Calculated properties

formula & space group & system & theory & remark & magnetic moment per atom [μB per atom] \\
\hline
tetragonal MgV2O4 & I41/a & - & r2SCAN meta-GGA & - & 0.57 \\
MnFePtNi & Pmmm & - & DFT-LDA & - & 1.09 \\
L12 TiCo3 & Pm-3m & - & r2SCAN meta-GGA & doubtful & 0.69 \\
tetragonal RuCo2Pd & P4/mmm & - & GGA-PBE & doubtful & 0.00 \\
CoAgAl2 & P4/mmm & +2% uniaxial strain along [001] & rVV10 & - & 0.13 \\
cubic Ba2RuNbO6 & Fm-3m & - & r2SCAN meta-GGA & - & 0.10 \\
tetragonal FeGa2Te4 & P-42m & - & GGA-PBEsol & not the ground state & 0.55 \\
monoclinic Na4RuIrO6 & C2 & uniaxially strained by +1% along [100] & GGA-PBE & - & 0.25 \\
hexagonal SbVSe4 & P-6m2 & (0001) biaxial strain, ε = +1% & PBE+D3(BJ) & - & 0.15 \\
full-Heusler MnRu2Si & - & (001) biaxial strain, ε∥ = +3%, ε⊥ = 0 & r2SCAN meta-GGA & - & 0.78 \\
triclinic Ag2VAsO6 & P-1 & - & r2SCAN meta-GGA & - & 0.00 \\
tetragonal BaCrSb2 & I4/mmm & under uniaxial strain of +1.6% in the [001] direction, other dimensions fixed & GGA-PBEsol & - & 0.00 \\